DFT results

crystal	system	functional	remark	quadrupole interaction constant C_Q of the ⁷¹Ga nucleus [MHz]	quadrupolar asymmetry
non-crystalline InGaZnO₄ formed by cooling at 270 kelvin per picosecond	Ga atom (bonded to 4 O at 1.84 to 1.89 Å) (the higher in coupling of 2 such), defect-free, quenched sample 1	r2SCAN	such values missed their lab check; a learned potential made the glass	13.8	0.30